DFT results

Calculations on Ti on C's site in 3C-SiC [F-43m] (charge +2, Ti relaxed off the site, like an interstitial beside a vacancy, no free-carrier scattering, 1e20 defects/cm³) with r2SCAN + T-matrix and Boltzmann transport (remark: this method missed its lab check on dopants that give free carriers; the defect's scattering is probably a little low; may not be converged in the phonon mesh) yield a lattice thermal conductivity at 300 K with a boundary scattering length of 20 nm of 24.3 W/mK, a lattice thermal conductivity at 300 K with a boundary scattering length of 100 nm of 45.6 W/mK and a lattice thermal conductivity at 300 K with a boundary scattering length of 1000 nm of 76.4 W/mK.
Calculations on a molybdenum-on-hafnium substitution in m-hafnium dioxide (charge state +2, free-carrier scattering neglected, defect concentration 1 × 10²⁰ cm⁻³, directionally averaged) with HSE06 (partly with r2SCAN force constants) + T-matrix and Boltzmann transport (remark: the same calculation in r2SCAN missed its lab check on dopants that give free carriers; the host's anharmonic force constants fit less well than usual) yield a lattice thermal conductivity at 300 K with defect scattering from the mass difference only of 12.6 W/mK.
Calculations on As on Al's site in wurtzite AlN [P63mc] (neutral, 1e20 defects/cm³) with r2SCAN + T-matrix and Boltzmann transport (remark: this method missed its lab check) yield a lattice thermal conductivity perpendicular to the c axis at 300 K of 120 W/mK and a phonon thermal conductivity parallel to the c-axis at T = 300 K of 116 W/mK.
With r2SCAN + T-matrix and Boltzmann transport, we obtain for a hydrogen-on-nitrogen substitution in boron nitride (BN) [#216] (charge state +1, 1 unpaired electron, free-carrier scattering neglected, defect concentration 1 × 10²⁰ cm⁻³) (remark: this method missed its lab check on dopants that give free carriers; the defect's scattering is probably a little low; leaves out scattering by the defect's spin or reorientation) a lattice thermal conductivity at 300 K with defect scattering from force-constant changes only of 263 W/mK.
Calculations on a bismuth-on-germanium substitution in zinc-blende Ge0.5Si0.5 [#216] (ordered model, q = +1, without phonon-carrier scattering) with HSE06 (partly with r2SCAN force constants) + T-matrix and Boltzmann transport (remark: the same calculation in r2SCAN missed its lab check on dopants that give free carriers; the real, disordered material conducts heat much less well) yield a phonon thermal conductivity at 300 K and a defect density of 1 × 10¹⁷ cm⁻³ of 131 W/mK, a κL at 300 K with 1 × 10¹⁸ defects/cm³ of 120 W/mK, a lattice thermal conductivity at 300 K for a defect concentration of 1 × 10¹⁹ cm⁻³ of 89.6 W/mK, a phonon thermal conductivity at 300 K and a defect density of 1 × 10²⁰ cm⁻³ of 44.7 W/mK and a phononic thermal conductivity at 300 K with 1 × 10²¹ defects per cubic centimetre of 15.3 W/mK.
With r2SCAN + T-matrix and Boltzmann transport, we obtain for a chromium-on-indium substitution in IGZO (ZnInGaO4) [#160] (ordered host lattice, charge-neutral defect with 3 unpaired electron spins, N_defect = 1 x 10^20 cm^-3) (remark: this method missed its lab check; leaves out scattering by the defect's spin or reorientation; the real, disordered material conducts heat much less well) a lattice thermal conductivity perpendicular to the c axis at 300 K of 25.4 W/mK and a phonon thermal conductivity parallel to the c-axis at T = 300 K of 18.9 W/mK.
Calculations on an interstitial zinc atom in zinc-blende aluminium arsenide (+2 charge state, 1 × 10²⁰ defects per cm³, excluding phonon scattering by free carriers) with HSE06 (partly with r2SCAN force constants) + T-matrix and Boltzmann transport (remark: the same calculation in r2SCAN missed its lab check on dopants that give free carriers; the defect's scattering is probably a little low) yield a lattice thermal conductivity at 300 K with a boundary scattering length of 20 nm of 6.56 W/mK, a lattice thermal conductivity at 300 K with a boundary scattering length of 100 nm of 13.3 W/mK and a lattice thermal conductivity at 300 K with a boundary scattering length of 1000 nm of 24.7 W/mK.
Calculations on cubic diamond (carbon) with r2SCAN + Boltzmann transport (3- and 4-phonon and isotope scattering) (remark: only informally compared with measurements) yield a lattice thermal conductivity at 300 K with a boundary scattering length of 20 nm of 77.8 W/mK, a lattice thermal conductivity at 300 K with a boundary scattering length of 100 nm of 313 W/mK and a lattice thermal conductivity at 300 K with a boundary scattering length of 1000 nm of 1220 W/mK.
Calculations on a carbon-on-oxygen substitution in beta-gallia (C off-center from the threefold O site adjoining two tetrahedrally coordinated Ga, akin to an interstitial–vacancy complex, charge state +4, direction-averaged, excluding scattering by free carriers) with PBEsol (partly with r2SCAN force constants) + T-matrix and Boltzmann transport (remark: the same calculation in r2SCAN missed its lab check on dopants that give free carriers; the defect's scattering is probably a little low; rough, as an atom is too loosely held to be harmonic) yield a phonon thermal conductivity at 300 K and a defect density of 1 × 10¹⁷ cm⁻³ of 16.9 W/mK, a κL at 300 K with 1 × 10¹⁸ defects/cm³ of 16.6 W/mK, a lattice thermal conductivity at 300 K for a defect concentration of 1 × 10¹⁹ cm⁻³ of 14.5 W/mK, a phonon thermal conductivity at 300 K and a defect density of 1 × 10²⁰ cm⁻³ of 8.17 W/mK and a phononic thermal conductivity at 300 K with 1 × 10²¹ defects per cubic centimetre of 3.28 W/mK.
Calculations on an interstitial lithium atom in zinc-blende indium(III) phosphide [#216] (+1 charge state, 1 × 10²⁰ defects per cm³, excluding phonon scattering by free carriers) with HSE06 (partly with r2SCAN force constants) + T-matrix and Boltzmann transport (remark: the same calculation in r2SCAN missed its lab check on dopants that give free carriers; the defect's scattering is probably a little low) yield a lattice thermal conductivity at 300 K with a boundary scattering length of 20 nm of 4.26 W/mK, a lattice thermal conductivity at 300 K with a boundary scattering length of 100 nm of 10.8 W/mK and a lattice thermal conductivity at 300 K with a boundary scattering length of 1000 nm of 26.7 W/mK.
Calculations on a platinum-on-magnesium substitution in rock-salt magnesia (charge state 0, 2 unpaired spins) with r2SCAN + T-matrix and Boltzmann transport (remark: this method missed its lab check; leaves out scattering by the defect's spin or reorientation) yield a phonon thermal conductivity at 300 K and a defect density of 1 × 10¹⁷ cm⁻³ of 53.7 W/mK, a κL at 300 K with 1 × 10¹⁸ defects/cm³ of 53.3 W/mK, a lattice thermal conductivity at 300 K for a defect concentration of 1 × 10¹⁹ cm⁻³ of 50.1 W/mK, a phonon thermal conductivity at 300 K and a defect density of 1 × 10²⁰ cm⁻³ of 37.3 W/mK and a phononic thermal conductivity at 300 K with 1 × 10²¹ defects per cubic centimetre of 15.0 W/mK.
Calculations on a vacancy on As's site in zinc-blende GaAs [F-43m] (charge +3, no free-carrier scattering, 1e20 defects/cm³) with HSE06 (partly with r2SCAN force constants) + T-matrix and Boltzmann transport (remark: the same calculation in r2SCAN missed its lab check on dopants that give free carriers; the defect's scattering is probably a little low; a lower structure may have been missed; this charge state may not be the stable one) yield a lattice thermal conductivity at 300 K with a boundary scattering length of 20 nm of 4.58 W/mK, a lattice thermal conductivity at 300 K with a boundary scattering length of 100 nm of 7.59 W/mK and a lattice thermal conductivity at 300 K with a boundary scattering length of 1000 nm of 11.4 W/mK.
Calculations on Sc on Ga's site in wurtzite GaN [P63mc] (neutral, averaged over directions) with PBEsol (partly with r2SCAN force constants) + T-matrix and Boltzmann transport (remark: the same calculation in r2SCAN missed its lab check; from a small supercell, whose images affect the defect strongly) yield a phonon thermal conductivity at 300 K and a defect density of 1 × 10¹⁷ cm⁻³ of 224 W/mK, a κL at 300 K with 1 × 10¹⁸ defects/cm³ of 223 W/mK, a lattice thermal conductivity at 300 K for a defect concentration of 1 × 10¹⁹ cm⁻³ of 215 W/mK, a phonon thermal conductivity at 300 K and a defect density of 1 × 10²⁰ cm⁻³ of 165 W/mK and a phononic thermal conductivity at 300 K with 1 × 10²¹ defects per cubic centimetre of 68.7 W/mK.
With HSE06 (partly with r2SCAN force constants) + T-matrix and Boltzmann transport, we obtain for a molybdenum-on-aluminum substitution in alpha-aluminium oxide [#167] (+3 charge state, 1 × 10²⁰ defects per cm³, excluding phonon scattering by free carriers) (remark: the same calculation in r2SCAN missed its lab check on dopants that give free carriers; the defect's scattering is probably a little low; may not be converged in the phonon mesh) a lattice thermal conductivity perpendicular to the c axis at 300 K of 24.7 W/mK and a phonon thermal conductivity parallel to the c-axis at T = 300 K of 25.7 W/mK.
Calculations on a nitrogen-on-oxygen substitution in bixbyite indium sesquioxide (charge-neutral, 1 unpaired spin) with PBEsol (partly with r2SCAN force constants) + T-matrix and Boltzmann transport (remark: the same calculation in r2SCAN missed its lab check; leaves out scattering by the defect's spin or reorientation) yield a phonon thermal conductivity at 300 K and a defect density of 1 × 10¹⁷ cm⁻³ of 12.8 W/mK, a κL at 300 K with 1 × 10¹⁸ defects/cm³ of 12.8 W/mK, a lattice thermal conductivity at 300 K for a defect concentration of 1 × 10¹⁹ cm⁻³ of 12.7 W/mK, a phonon thermal conductivity at 300 K and a defect density of 1 × 10²⁰ cm⁻³ of 11.8 W/mK and a phononic thermal conductivity at 300 K with 1 × 10²¹ defects per cubic centimetre of 8.47 W/mK.
With PBEsol (partly with r2SCAN force constants) + T-matrix and Boltzmann transport, we obtain for an interstitial fluorine atom in diamond-cubic germanium [#227] (-1 charge state, 1 × 10²⁰ defects per cm³, excluding phonon scattering by free carriers) (remark: the same calculation in r2SCAN missed its lab check on dopants that give free carriers; the host's gap nearly or wholly closes in this functional) a lattice thermal conductivity at 300 K with a boundary scattering length of 20 nm of 6.39 W/mK, a lattice thermal conductivity at 300 K with a boundary scattering length of 100 nm of 12.6 W/mK and a lattice thermal conductivity at 300 K with a boundary scattering length of 1000 nm of 23.0 W/mK.
Calculations on P on Si's site in β-Si3N4 [P63/m] (charge +1, no free-carrier scattering, 1e20 defects/cm³, averaged over directions) with HSE06 (partly with r2SCAN force constants) + T-matrix and Boltzmann transport (remark: the same calculation in r2SCAN missed its lab check on dopants that give free carriers; the defect's scattering is probably a little low; this method makes the pure crystal's conductivity far too high) yield a lattice thermal conductivity at 300 K with a boundary scattering length of 20 nm of 24.0 W/mK, a lattice thermal conductivity at 300 K with a boundary scattering length of 100 nm of 61.4 W/mK and a lattice thermal conductivity at 300 K with a boundary scattering length of 1000 nm of 129 W/mK.